First-principles data

crystal	symmetry	measured	theory	remark	formation energy [eV/atom]
Ta$_2$Al	P6$_3$/mmc, no. 194	Ta2Al (P42/mnm): formation enthalpy -34.2 kJ/mol (298 K, Knudsen effusion mass spectrometry)	LDA	-	-0.1
Sc$_4$Pt$_4$BiSb$_3$	P-43m, no. 215	-	SCAN	doubtful: it includes the strain energy of another functional's geometry	-1.4
PbGe9	Cm	-	MACE-MPA-0 (machine-learned potential)	-	0.1
HfMgAl2	P4/mmm	-	HSE06	-	-0.3
Ba2GeI6	R-3m	-	r2SCAN+D3(BJ)	-	-1.6
Ag$_3$BiS$_2$Te$_2$	C2, no. 5	-	PET-OMat-S (machine-learned potential)	-	0.0
Hf$_4$CN	Cmmm, no. 65	-	HSE06	doubtful: it includes the strain energy of another functional's geometry	-1.0
Ti$_3$Ir$_2$NiInAl$_2$	Amm2, no. 38	-	SevenNet-l3i5 (machine-learned potential)	-	-0.7
BiSbOSe2	Cmc21	-	PBEsol	-	-0.6
Ba$_2$TaO$_4$	I4/mmm, no. 139	-	HSE06	-	-2.8
Zr$_2$S	P-3m1, no. 164	-	RPA@r2SCAN	-	-1.3
In7P5Sb2	R3m	-	LDA	doubtful: it includes the strain energy of another functional's geometry	-0.1
Be$_4$MgSe$_4$Te	Imm2, no. 44	-	LDA	doubtful: it includes the strain energy of another functional's geometry	-0.7
NaIrS$_2$	R-3m, no. 166	-	RPA@r2SCAN	-	-0.9
Ba$_3$Se$_2$Te	P-3m1, no. 164	-	r2SCAN	-	-2.3
ordered Cs$_{0.5}$Rb$_{0.5}$LaO$_2$	P-6m2, no. 187	-	MACE-MPA-0 (machine-learned potential)	-	-2.7
Cr7Ge	Pm-3	-	PBEsol	-	0.0
ordered Ga$_2$Te$_{0.5}$S$_{1.5}$Se	Cm, no. 8	-	PET-OMat-S (machine-learned potential)	-	-0.6
Ga2SnPbSe2	R3m	-	LDA	doubtful: it includes the strain energy of another functional's geometry	-0.2
BaCaZn2Ga2	P-3m1	-	r2SCAN+SOC	-	-0.5
In4NSb3	R3m	-	PET-OMAD-S (machine-learned potential)	-	0.2
LuInN2	I41/amd	-	PBEsol	-	-0.9
W$_5$Ru$_3$	Pm, no. 6	-	LDA	doubtful: it includes the strain energy of another functional's geometry	0.2
Hf$_2$ZnGa	Fm-3m, no. 225	-	PBEsol	-	-0.3
Pb$_3$ZnTe$_4$	C2/m, no. 12	-	PBEsol	-	-0.3
LaHf2Hg3In6	C2/m	-	HSE06	-	-0.3
ordered ScAl$_{0.5}$Ga$_{0.5}$	P4/mmm, no. 123	-	r2SCAN+rVV10	doubtful: it includes the strain energy of another functional's geometry	-0.6
ordered GeS$_{1.5}$Se$_{0.5}$	Pm, no. 6	-	HSE06	doubtful: it includes the strain energy of another functional's geometry	-0.2
Hf$_3$ScTi$_4$As$_4$	I4mm, no. 107	-	r2SCAN	-	-1.0
Sc$_2$Cu$_3$In$_2$	R-3m, no. 166	-	optB88-vdW	doubtful: it includes the strain energy of another functional's geometry	-0.2
RbScSnBr$_6$	P312, no. 149	-	vdW-DF2	doubtful: it includes the strain energy of another functional's geometry	-1.8
CdZn$_5$STe$_4$Se	Cm, no. 8	-	HSE06	-	-0.7